## ZrTa2WC4 (C2/m)
SevenNet-l3i5 (machine-learned potential) results
volume: 11.6 Å³ per atom